| Crystal | Space group | Case | Theory | Remark | Result |
|---|---|---|---|---|---|
| Pt4Cu | I4/m | (100) surface, 9.1 Å film | r²SCAN | - | mean distance to the nearest neighbour 2.670 Å; distance between the film's outermost nuclei 8.243 Å; shortest distance between two atoms 2.629 Å |
| SrAgO₂ | P4/mmm, #123 | point defect Cu_{Ag}, substituted fraction x = 1/8 | HSE06 | doubtful: the cell isn't fully relaxed | density of states within about 0.4 eV of the Fermi level 0.083 states/eV per atom |
| Zr₆CoSn₂ | P6̄2m, #189 | - | GGA-PBEsol | - | density of states within about 0.4 eV of the Fermi level 1.046 states/eV per atom |
| Ge₄SSe₃ | P2₁, #4 | point defect Ag_{Ge} (site 4 of 4), substituted fraction x = 1/16 | PET-OMAD-S (machine-learned potential) | doubtful: it includes the strain energy of another functional's geometry | substitution energy 0.7 eV |